Al₃As₄Ga₂P [No. 160]; DFT-PBEsol; formation energy -0.4 eV/atom